DFT results

We ran DFT (PBEsol) on hexagonal Ti3Co3Ge2Si (P-6) (-1% biaxial strain in the (0001) plane) and found that its density of states N(E) averaged over approximately E_F ± 0.2 eV is 0.726 states/eV per atom, its E(ε) − E(0) is 2.256 meV/atom and its average in-plane stress (tensile positive) is -2.932 GPa.